Tricarbonyl(trimethylenemethane)ruthenium adsorbed on a full inhibitor layer of methanesulfonic acid (bound by MeSO3H → CH3SO3* + ½ H2; 5.6 per nm²), less one molecule per cell, on bare TiN(100) surface (in-plane cell area 1.78 nm²) was studied in transition-state theory on optB88-vdW//r2SCAN+rVV10 (remark: not checked against measurements; its electronic state is in doubt; with estimated vibrations), where its Arrhenius activation energy of molecular desorption (250 °C) equals 0.85 eV, its log10 of the rate constant of molecular desorption in s⁻¹ (150 °C) equals 7.4, its log10 of the rate constant of molecular desorption in s⁻¹ (250 °C) equals 9.3 and its log10 of the rate constant of molecular desorption in s⁻¹ (350 °C) equals 10.6.
Within r2SCAN+rVV10, the reaction O-[C6H15Si]* + HfCl4 → O-HfCl3* + [C6H15Si]Cl at a full inhibitor layer of (tert-butyl)(dimethylamino)dimethylsilane (bound by SiMe2(tBu)(NMe2) + H* → SiC6H15* + C2H7N; 2.1 per nm²) on a-SiO₂ (4.1 OH/nm²) (in-plane cell area 1.45 nm²) (remark: one patch of a glass that a learned potential made; the slab has a lower form) is found to have a reacting Si-Cl distance at the transition state of 3.09 Å, a reacting Hf-O distance at the transition state of 2.19 Å, a reacting Si-O distance at the transition state of 2.28 Å and a reacting Hf-Cl distance at the transition state of 2.36 Å.
The reaction Mo(MeCp)(CO)2(NO) → O* + C8H7MoNO2* (Mo(MeCp)(CO)2(NO) = dicarbonyl(methylcyclopentadienyl)(nitrosyl)molybdenum) at a full inhibitor layer of butanethiol (bound by BuSH → C4H9S* + ½ H2; 6.1 per nm²), less one molecule per cell, on bare W(110) (1.48 nm² cell, gas at 10 Pa) was studied in transition-state theory on rev-vdW-DF2//r2SCAN+rVV10 (remark: not checked against measurements; a spectator ligand has slipped on or left its metal; from a constrained structure, not a true saddle; the inhibitors move aside, over an unknown barrier; the reference layer relaxed to a lower form; the top may be a constrained point on the way into the layer; with estimated vibrations), where its log10 of the net rate per site in s⁻¹, ignoring competing reactions (150 °C) equals -21.2, its log10 of the net rate per site in s⁻¹, ignoring competing reactions (250 °C) equals -17.5 and its log10 of the net rate per site in s⁻¹, ignoring competing reactions (350 °C) equals -15.0.
The reaction Cu(dmap)2 → C10H23CuN2O2* + H* (by C-H scission; Cu(dmap)2 = bis(1-dimethylamino-2-propoxo)copper) on clean Ru(0001) surface (in-plane cell area 1.57 nm²) was studied in r2SCAN+rVV10 (remark: other bonds change too), where its Bader charge of the reacting C atom at the transition state equals 0.16 e and its Bader charge of the reacting H atom at the transition state equals 0.00 e.
The reaction O-H* + HfCl4 → O-HfCl3* + HCl at a full inhibitor layer of 1,2-ethanedithiol (bound by ethanedithiol + OH* → C2H5S2* + H2O; 3.3 per nm²), less one molecule per cell, on a-HfO₂ (6.7 OH/nm²) (in-plane cell area 1.19 nm²) was studied in ωB97M-V//r2SCAN+rVV10 (remark: not checked against measurements; an unconfirmed saddle; one patch of a glass that a learned potential made), where its transition-state energy (relative to the separated reactants) equals -0.41 eV, its activation barrier (from the adsorbed state) equals 1.13 eV and its shift of the transition-state energy by the inhibitor (inhibited less uninhibited surface, each at its best site) equals 1.19 eV.
Within r2SCAN+rVV10, tricarbonyl(trimethylenemethane)ruthenium adsorbed on a full inhibitor layer of 3-hexyne (bound by hexyne + H* → C6H11*; 2.8 per nm²) on native oxide of Co metal (wurtzite CoO(0001) model, 5.7 bridging OH groups per nm²) (in-plane cell area 1.40 nm²) is found to have a shortest distance from the molecule's O to an inhibitor's H of 2.45 Å, a height of the precursor's Ru above the undisturbed layer's top heavy atom of 2.5 Å and a net Bader charge of the adsorbed molecule of -0.01 e.
Within transition-state theory on optB88-vdW//r2SCAN+rVV10, dicarbonyl(cyclopentadienyl)cobalt adsorbed on a full inhibitor layer of butanethiol (bound by BuSH → C4H9S* + ½ H2; 6.1 per nm²), less one molecule per cell, on clean Cu(111) surface (10 Pa gas pressure, 1.48 nm² cell) (remark: not checked against measurements; with estimated vibrations) is found to have a log10 of the equilibrium fractional coverage by the intact molecule, ignoring reactions (250 °C) of -7.8.
H2 adsorbed on a full inhibitor layer of 2,2,6,6-tetramethyl-3,5-heptanedione (enol) (bound by Hthd → C11H19O2* + ½ H2; 1.3 per nm²) on clean Mo(110) surface (10 Pa gas pressure, 1.54 nm² cell) was studied in transition-state theory on rev-vdW-DF2//r2SCAN+rVV10 (remark: r2SCAN+rVV10 missed its lab check on layers' densities and losses; a bond of the adsorbed molecule is much longer than in the gas), where its log10 of the equilibrium fractional coverage by the intact molecule, ignoring reactions (250 °C) equals -6.2.